With r²SCAN, we obtain for Sr2AgIn3 (Cm) a magnetic moment per atom of 0.00 μB per atom.

With r²SCAN, we obtain for LiHf3H8 (Pm-3m) a magnetic moment per atom of 0.00 μB per atom.

With r²SCAN, we obtain for Cs2Na2IrO4 (C2/m) a magnetic moment per atom of 0.00 μB per atom.

With HSE, we obtain for Sc3AsTe3 (I4_132) a magnetic moment per atom of 0.00 μB per atom.

With r2SCAN+rVV10, we obtain for ordered In0.2Ga0.8Sb (Imm2) a magnetic moment per atom of 0.00 μB per atom.

Calculations on Tl2CS3 (C2/c) with HSEsol yield a magnetic moment per atom of 0.00 μB per atom.

With r²SCAN, we obtain for InV2O5 (C2/c) a magnetic moment per atom of 0.38 μB per atom.

Calculations on Hf4SiN2 (Cmcm) with r²SCAN yield a magnetic moment per atom of 0.00 μB per atom.

Calculations on CuInSnSe4 (I-4) with r²SCAN yield a magnetic moment per atom of 0.00 μB per atom.

Calculations on CaOsSi2 (P21/m) with r²SCAN yield a magnetic moment per atom of 0.00 μB per atom.

Calculations on garnet-type Ca3Ge3V2O12 with r²SCAN (remark: the magnetic order is undecided) yield a magnetic moment per atom of 0.00 μB per atom.

With r2SCAN+U, we obtain for SnVO4 (I4_1md) a magnetic moment per atom of 0.00 μB per atom.

With r2SCAN+rVV10, we obtain for Sb4Se3 (R-3m) a magnetic moment per atom of 0.00 μB per atom.

Calculations on AgIn3As2Te2 (Fmm2) with r2SCANh yield a magnetic moment per atom of 0.00 μB per atom.

Calculations on LiCu3Ge (P21/m) with r²SCAN yield a magnetic moment per atom of 0.00 μB per atom.

Calculations on Co(VO)2(PO4)2 (P2_1/c) with r2SCAN+U yield a magnetic moment per atom of 0.00 μB per atom.

With HSE, we obtain for PbLa3O6 (C2/c) a magnetic moment per atom of 0.00 μB per atom.

With r²SCAN, we obtain for FeCo3 (Fm-3m) a magnetic moment per atom of 2.15 μB per atom.

With r²SCAN, we obtain for UPt6Cu (P4/mmm) a magnetic moment per atom of 0.00 μB per atom.

With r²SCAN, we obtain for Mg2AlSbN4 (Pmn2_1) a magnetic moment per atom of 0.00 μB per atom.

With GGA-PBEsol, we obtain for Ag7Sn (P-6m2) a magnetic moment per atom of 0.00 μB per atom.

With r2SCAN+rVV10, we obtain for Ti5NbC5 (C2/m) a magnetic moment per atom of 0.00 μB per atom.

With r2SCAN+rVV10, we obtain for CsAgGeF6 (P312) a magnetic moment per atom of 0.00 μB per atom.

With r²SCAN, we obtain for SbO(AsO4) (P2_12_12_1) a magnetic moment per atom of 0.00 μB per atom.